Calculated properties

PET-OMat-S (machine-learned potential) gives Ti8Mn3Ag (P4/mmm, No. 123) a volume of 15.3 Å³/atom.